Simulation summary

With GGA-PBEsol, we obtain for Ta<sub>W</sub> in trigonal WH (tungsten monohydride) (P-3m1, #164) (site fraction 1/18) a ΔE<sub>sub</sub> of -0.23 eV. Calculations on the (100) surface plane of tetragonal Mg<sub>8</sub>Bi (I4/mmm, #139) (14.6 Å thin film) with MS-PBEl (remark: doubtful: it includes the strain energy of another functional's geometry) yield a specific surface energy of 0.72 J/m^2. Calculations on a neutral Ga vacancy in FeCo2Ga (P4/mmm) (32-atom cell) with PBEsol+DMFT yield a largest paramagnetic-state d-shell local moment at long times of 2.524 μB and a max. d-shell μ<sub>inst</sub> of 2.740 μB. With PET-OMAD-S+D3(BJ) (machine-learned potential), we obtain for orthorhombic BeZn<sub>4</sub>Se<sub>3</sub>Te<sub>2</sub> (Imm2, #44) a polycrystalline shear modulus in the Voigt-Reuss-Hill approximation of 28.20 GPa, a modulus of elasticity (Hill average) of 73.86 GPa, a VRH Poisson's ratio of 0.310, a longitudinal acoustic velocity (polycrystalline average) of 4.271 km s⁻¹, a transverse elastic wave velocity in the polycrystal of 2.243 km s⁻¹ and an elastic-constant Debye temperature T<sub>D</sub> of 264.2 K.